First-principles data

the reaction Mo(CH2CHCH2)Cp(CO)* → MoCp(CO)* + CH2CHCH2* on Mo(321) was studied in harmonic transition-state theory on optB88-vdW//rev-vdW-DF2 (remark: the same calculation in rev-vdW-DF2 missed its lab check on barriers; an adsorbate's ring lies on the surface, and has nearly left its metal), where its lg(k_fwd/s⁻¹) at 200 °C equals 8.8, its lg(k_fwd/s⁻¹) at 300 °C equals 9.6 and its lg(k_fwd/s⁻¹) at 400 °C equals 10.2.

Within rev-vdW-DF2, substitutional Sn at a lattice site 5.2 Å below the ferromagnetic Ni(100) surface is found to have a z(Sn) − z(top atoms of clean surface) of -5.13 Å, a distance of Sn from the ideal lattice position of 0.07 Å, a shortest d(Sn–Ni) of 2.52 Å, a q_Bader(Sn) of 0.59 e, a slab magnetic moment change of -2.7 Bohr magnetons and a largest shift in a host atom's position of 0.16 Å.

interstitial O at the interfaces of SiO₂ on both polar surfaces of GaN (0.2 Å into the GaN from interface 1, the Ga face, (0001), of GaN against SiO2, bonded to 4 Ga at charge +2, bonded to 3 Ga at charge -2) was studied in HSE06 (remark: one site in one model; includes a wider rearrangement of the stack; the defect moves or rebonds away from this site; its depth differs with its charge; this method missed its lab check), where its effective U for charge state +1 equals 0.37 eV.

a perovskite SrTiO₃/CaTiO₃ (110) superlattice (3 and 1 cation planes in turn, stress-free, space group Pnc2, pseudocubic axes a ≤ b, single domain at 0 K and fixed strain) was studied in r²SCAN+rVV10 with PBEsol's Born charges and ε∞ (remark: this method missed its lab check; a very soft mode makes the permittivity uncertain normal to the layers; the cell is polar, so this may be a frozen ferroelectric's response; omits the quantum motion that keeps real SrTiO3 non-polar), where its average static dielectric constant equals 314, its out-of-plane static relative permittivity equals 474, its static dielectric constant ε0 in the a direction equals 424, its b-axis static k value equals 424 and its static relative permittivity along the c axis equals 92.6.

The C-In pair (C_Si–In_Si) in Si (spin magnetic moments of 1 and 0 μB in charge states 0 and -1, respectively) was studied in HSE06 (remark: depends on the cell's size; from an extrapolated curve; such values missed their lab check), where its relaxation energy in charge state 0, from the equilibrium geometry of charge state -1 equals 0.03 eV and its SHR in charge state 0, from the geometry of charge state -1 equals 1.5.

Within HSE06 + transition-state theory with r²SCAN prefactors, fluorine incorporated in place of oxygen in an amorphous In-Zn-O network (In-to-Zn ratio of 2 to 1) (site mean) (remark: a learned potential made the glass; not checked against measurements; a lower hop is often missed; one hop doesn't show how mobile it is) is found to have a log10 Γ for the lowest-barrier hop of F to another site, Γ in s⁻¹, q = +1, 100 °C of -3.8, a log10 Γ for the lowest-barrier hop of F to another site, Γ in s⁻¹, q = +1, 250 °C of 1.2 and a log10 Γ for the lowest-barrier hop of F to another site, Γ in s⁻¹, q = +1, 400 °C of 3.9.

Ruddlesden-Popper Sr₄Ti₃O₁₀ with 1 K_Sr + 1 Ta_Ti in a supercell of 2 formula units (lowest-energy arrangement among those sampled, no residual stress, space group C2, a ≤ b on the ideal Ruddlesden-Popper lattice) was studied in PBEsol (remark: not checked against measurements), where its length of lattice vector a equals 3.885 Å, its b-axis length equals 3.886 Å, its c lattice parameter equals 28.496 Å, its V/f.u. equals 215.13 Å3 and its mean metal–anion–metal bridging angle between octahedra equals 170.4 deg.

Within optB88-vdW on rev-vdW-DF2 geometries, an ordered monolayer of the thiol C11H24OS (R-SH → RS* + H*, R = 11-hydroxyundecyl, H* on a surface anion) on bare w-ZnO(101̄0) (molecules packed at 4.47 per nm², 3 to a cell) (remark: not checked against measurements) is found to have an energy of reaction per attached molecule starting from the unfunctionalised substrate and the gas (negative if downhill) of -3.15 eV.